crystal & case & method & remark & result \\
\hline
Re-for-Ta substitution in amorphous TaB2 & mean across local environments, one per site & PBEsol on r²SCAN geometries & not checked against measurements; a learned potential made the glass; sites were chosen for an easy hop of the host's atom & binding energy to a neighboring Ta vacancy (positive = attractive) 0.00 eV; Em into a neighbouring V_Ta 1.63 eV; difference in vacancy-mediated diffusion activation energy from Ta self-diffusion, taken as barrier difference less vacancy binding energy -0.34 eV \\
Si-for-Ta substitution in amorphous TaB2 & mean across local environments, one per site & PBEsol on r²SCAN geometries & not checked against measurements; a learned potential made the glass; sites were chosen for an easy hop of the host's atom & binding energy to a neighboring Ta vacancy (positive = attractive) 0.23 eV; Em into a neighbouring V_Ta 0.59 eV \\
B-for-Ta substitution in amorphous Ta50Si20N30 & mean across local environments, one per site & PBEsol on r²SCAN geometries & not checked against measurements; a learned potential made the glass; some hops differ from the host atom's; only 1 site gave a value; sites were chosen for an easy hop of the host's atom & binding energy to a neighboring Ta vacancy (positive = attractive) 0.27 eV; difference in vacancy-mediated diffusion activation energy from Ta self-diffusion, taken as barrier difference less vacancy binding energy -1.24 eV \\